Calculated properties

Q: What does MACE-MPA-0 (machine-learned potential) give for tetragonal LiCdPO4 in #82 (-0.8% isotropic strain within the (110) plane)?
A: The energy relative to the unstrained structure is 0.441 meV per atom and the average in-plane normal stress (+ tensile, − compressive) is -0.643 GPa.

Task: estimate the PET-MAD-S 1.6 (machine-learned potential) result for tetragonal ordered Cu2Sb0.5As0.5 in #99 (+0.75% isotropic strain within the (001) plane).
Answer: energy relative to the unstrained structure 0.740 meV per atom and average in-plane normal stress (+ tensile, − compressive) 0.986 GPa

Q: What does DFT-PBEsol give for K3Ca2SbO6 in Fddd (-2.4% uniaxial strain along [010])?
A: The energy relative to the unstrained structure is 3.787 meV per atom and the uniaxial normal stress (compression negative) is -3.351 GPa.

Task: estimate the PET-MAD-S 1.6 (machine-learned potential) result for orthorhombic TiVN2 in #25 (+2% isotropic strain within the (010) plane).
Answer: energy relative to the unstrained structure 15.18 meV per atom and average in-plane normal stress (+ tensile, − compressive) 13.41 GPa

Q: What does SevenNet-l3i5+D3(BJ) (machine-learned potential) give for tetragonal Pb2HfZrO6 in #99 (+1.6% isotropic strain within the (110) plane)?
A: The energy relative to the unstrained structure is 5.637 meV per atom and the average in-plane normal stress (+ tensile, − compressive) is 3.680 GPa.

Task: estimate the DFT-PBE result for tetragonal ordered W0.5Mo0.5O3 in #99 (+2.4% isotropic strain within the (001) plane) (remark: doubtful).
Answer: energy relative to the unstrained structure 19.77 meV per atom

Task: estimate the SevenNet-0 (machine-learned potential) result for TaNbO4 in Pmmm (+2.4% uniaxial strain along [010], other dimensions held).
Answer: energy relative to the unstrained structure 9.710 meV per atom and uniaxial normal stress (compression negative) 10.53 GPa

Q: What does SevenNet-l3i5+D3(BJ) (machine-learned potential) give for In6WO12 in R-3 (-0.5% uniaxial strain along [1-100])?
A: The energy relative to the unstrained structure is 0.137 meV per atom and the uniaxial normal stress (compression negative) is -0.689 GPa.